DFT results

When Cr₃Mo₃Si₂ (space group R32) (1/1 SL) is calculated with hybrid DFT (HSE06), the calculated band gap is 0.00 eV.

We ran HISS on Sc₄Hf₂TlIn (space group P4/mmm) (3/3 SL) and found that its calculated band gap is 0.00 eV.

When LaGdTa₂O₈ (space group P1̄) (2/2 SL) is calculated with DFT (r2SCAN), the calculated band gap is 4.40 eV.

We ran GW (G₀W₀@HSE06) on Zn2SSe (space group I-42d) and found that its calculated band gap is 3.27 eV.

We ran HSE06+D3(BJ) on Po3P2 (space group R-3m) and found that its calculated band gap is 0.00 eV.

When MnCoZn₂ (space group P4/mmm) is calculated with r2SCAN-L, the calculated band gap is 0.00 eV.

We ran r2SCAN+rVV10 on a sheet of MnSeTe (two layers, parallel, Se over Te) and found that its calculated band gap is 0.00 eV.

We ran LDA (VWN) on Y₂FeAg (space group P4/mmm) and found that its calculated band gap is 0.00 eV.

When ordered Al₀.₅Ga₀.₅N (space group P3m1) (1/1 SL) is calculated with hybrid DFT (HSE06), the calculated band gap is 4.33 eV.

We ran hybrid DFT (HSE06) on Pd₄Au (space group Immm) and found that its calculated band gap is 0.00 eV.

We ran MS-B86bl on Zn₂HfSnO₆ (space group R3) (1/1 SL) and found that its calculated band gap is 3.00 eV.

When Ag2Ga (space group Cmcm) is calculated with HSEsol, the calculated band gap is 0.00 eV.

We ran hybrid DFT (HSE06) on Co₂AlSi₂ (space group P3̄m1) and found that its calculated band gap is 0.00 eV.

We ran HSE06+D3(BJ) on GeAsSe (space group C2/m) and found that its calculated band gap is 1.13 eV.

We ran DFT-PBEsol on Ti2Ru3Bi2 (space group R3m) and found that its calculated band gap is 0.26 eV.

When ZrSeHBr (space group R3m) is calculated with TM, the calculated band gap is 1.84 eV.